DFT results

crystal	case	theory	remark	result
amorphous Ga2O3	Ga atom (bonded to 4 O; 3.06 Å from the defect) at an O vacancy (charge +2; the missing O was bonded to 4 Ga; nearest metals Ga at 2.0 Å, Ga at 2.1 Å, Ga at 2.5 Å, Ga at 2.7 Å and Ga at 3.1 Å)	LAK on r2SCAN geometries	such values missed their lab check; a learned potential made the glass	quadrupole coupling C_Q of ⁷¹Ga 8.4 MHz
amorphous Ga-Zn oxide (Ga:Zn = 5:1)	Ga atom (bonded to 5 O; 2.77 Å from the defect) at an O vacancy (charge 0; the missing O was bonded to 3 Ga; nearest metals Ga at 1.5 Å, Ga at 1.6 Å, Ga at 2.8 Å, Ga at 3.1 Å and Ga at 3.7 Å)	LAK on r2SCAN geometries	such values missed their lab check; a learned potential made the glass	quadrupole coupling C_Q of ⁷¹Ga -32.4 MHz
amorphous GaZnO_x (Ga/Zn = 1/1)	Ga atom (bonded to 4 O; 3.11 Å from the defect) at an O vacancy (charge 0; the missing O was bonded to 2 Ga and 1 Zn; nearest metals Ga at 1.2 Å, Ga at 1.7 Å, Zn at 2.7 Å, Ga at 3.1 Å and Zn at 3.3 Å)	DFT-r2SCAN	such values missed their lab check; a learned potential made the glass	quadrupole coupling C_Q of ⁷¹Ga 32.0 MHz; field-gradient asymmetry η 0.39